ZnBeSe2 (zinc beryllium selenide) (space group P-4m2), (112) surface by the study of adsorption in HSE06 (starting from r2SCAN+rVV10's structures) -> ΔE_O* (HSE06) 1.49 eV, ΔE_S* (HSE06) 0.85 eV, difference in adsorption energies (O minus S) at the HSE06 level 0.63 eV
RuSbS (space group P21/c), (010) surface by the study of adsorption in HSE06 (starting from r2SCAN+rVV10's structures) -> CO adsorption energy (HSE06) -1.93 eV
NdRe2Si2B (space group P4/mmm), (001) surface by r²SCAN (remark: on (001), with the saddle 0.04 eV below the gas) -> r2SCAN activation energy for H2 dissociation from the gas phase 0 eV
Fe-Co compound Fe8Co (space group R-3) by r²SCAN -> largest local moment 2.82 Bohr magnetons, saturation magnetization 2.56 T, abs((N_↑ − N_↓)/(N_↑ + N_↓)) at E_F 64 %, min(E_non-FM) − E_FM 279 meV per magnetic atom